Simulation summary

r²SCAN+rVV10 run on NaCl-type SnSe finished: ρ_calc = 6.12 g/cm^3, cohesive energy (E_coh) = 3.52 eV per atom, DOS(E_F) = 0.013 per eV per atom; vs experiment: SnSe (Pnma): cohesive energy 619 kJ/mol, or 3.21 eV per atom (heats of formation); SnSe (orthorhombic, Pnma): density 6.18 g/cm³
r2SCAN meta-GGA run on BaSr4MgSiTe4 (space group P4/nmm, tetragonal) finished: ρ_calc = 4.43 g/cm^3, signed distance to the hull of all other phases (positive above) = 37 meV per atom, cohesive energy (E_coh) = 3.84 eV per atom, DOS(E_F) = 0.08 per eV per atom
GGA-PBEsol run on Zr5BSb3 (space group P6_3/mcm, hexagonal) finished: ρ_calc = 7.89 g/cm^3, signed distance to the hull of all other phases (positive above) = -14 meV per atom, DOS(E_F) = 0.35 per eV per atom
vdW-DF3-opt2 run on potassium tantalum ruthenium telluride KTa2RuTe3 (space group P2_1/m, monoclinic) finished: ρ_calc = 7.96 g/cm^3, signed distance to the hull of all other phases (positive above) = 4 meV per atom, DOS(E_F) = 0.33 per eV per atom
optB88-vdW run on indium tin antimonide InSn4Sb7 (space group P-3m1, trigonal) finished: ρ_calc = 6.50 g/cm^3, signed distance to the hull of all other phases (positive above) = 25 meV per atom, DOS(E_F) = 0.41 per eV per atom
r2SCAN meta-GGA run on bismuth tantalum sulfide BiTa3S6 (space group P6_322, hexagonal) finished: ρ_calc = 7.54 g/cm^3, signed distance to the hull of all other phases (positive above) = 92 meV per atom, cohesive energy (E_coh) = 5.40 eV per atom, DOS(E_F) = 0.14 per eV per atom
r²SCAN+rVV10 run on ZnSe2O5 (space group Pbcn, orthorhombic) finished: ρ_calc = 4.78 g/cm^3, signed distance to the hull of all other phases (positive above) = -11 meV per atom, cohesive energy (E_coh) = 3.73 eV per atom
vdW-DF-cx run on SiSeS (space group P21/c) finished: ρ_calc = 3.13 g/cm^3, signed distance to the hull of all other phases (positive above) = 7 meV per atom; vs experiment: SiSeS (phase not stated): density 2.63 g/cm³ (orthorhombic, shock-synthesised)
r2SCAN meta-GGA run on Si2BAsO8 (space group P-4, tetragonal) finished: ρ_calc = 2.92 g/cm^3, signed distance to the hull of all other phases (positive above) = 104 meV per atom, cohesive energy (E_coh) = 5.75 eV per atom
GGA-PBEsol run on Ti4CP3 (space group P6_3/mmc, hexagonal) finished: ρ_calc = 4.51 g/cm^3, signed distance to the hull of all other phases (positive above) = 69 meV per atom, DOS(E_F) = 0.88 per eV per atom
r²SCAN+U run on Sr3WO6 (space group P21/c) finished: ρ_calc = 6.29 g/cm^3, signed distance to the hull of all other phases (positive above) = -24 meV per atom
r2SCAN meta-GGA run on Fe3Ni (space group R-3m) finished: ρ_calc = 8.18 g/cm^3, signed distance to the hull of all other phases (positive above) = 20 meV per atom, cohesive energy (E_coh) = 4.70 eV per atom, DOS(E_F) = 0.53 per eV per atom
GGA-PBEsol run on cesium palladium telluride CsPdTe (space group Pnma, orthorhombic) finished: ρ_calc = 5.31 g/cm^3, signed distance to the hull of all other phases (positive above) = 45 meV per atom, DOS(E_F) = 0.27 per eV per atom
r²SCAN+U run on thorium hafnium vanadium oxide ThHfV2O9 (space group Cmc2_1, orthorhombic) finished: ρ_calc = 5.17 g/cm^3, signed distance to the hull of all other phases (positive above) = 39 meV per atom
rev-vdW-DF2 run on 4Hb-TaS2 finished: ρ_calc = 7.15 g/cm^3, signed distance to the hull of all other phases (positive above) = -6 meV per atom, DOS(E_F) = 0.53 per eV per atom; vs experiment: TaS2 (hexagonal): density 6.86 g/cm³ (298 K)
r2SCAN meta-GGA run on Sc3ZrN4 (space group Pm-3m) finished: ρ_calc = 5.09 g/cm^3, signed distance to the hull of all other phases (positive above) = -5 meV per atom, cohesive energy (E_coh) = 6.77 eV per atom, DOS(E_F) = 0.13 per eV per atom